Simulation summary

Within DFT (PBEsol), Zr6Sb2N (C2/m) is found to have a calculated density of 7.51 g/cm3, an energy relative to the most stable decomposition products of 37 meV per atom and a density of states at the Fermi level of 0.56 per eV per atom.
Within DFT (r2SCAN), CuGa7Si8O28 (P1) (non-spin-polarized) is found to have a calculated density of 4.23 g/cm3 and an E_coh of 5.65 eV atom⁻¹.
Within DFT (r2SCAN), Mn8Ni9Al18Sb (C2/m) is found to have a calculated density of 5.51 g/cm3, an energy relative to the most stable decomposition products of 81 meV per atom, an E_coh of 4.17 eV atom⁻¹ and a density of states at the Fermi level of 0.42 per eV per atom.
Hg2Cd (I4/mmm) was studied in r²SCAN+rVV10, where its calculated density equals 12.45 g/cm3, its energy relative to the most stable decomposition products equals 0 meV per atom, its E_coh equals 0.95 eV atom⁻¹ and its density of states at the Fermi level equals 0.27 per eV per atom.